* a-In-Ga-O (cation ratio In:Ga = 2:1), In atom (bonded to 6 O; to 7 O without the defect; 2.64 Å from the defect) at an O vacancy holding one H (charge +1; as H on metal; the missing O was bonded to 4 In; nearest metals In at 2.0 Å, In at 2.2 Å, In at 2.3 Å, In at 2.6 Å and In at 3.6 Å): LAK on r2SCAN geometries (remark: such values missed their lab check, which had only other elements; a learned potential made the glass) C_Q (e²qQ/h) of ¹¹⁵In -235 MHz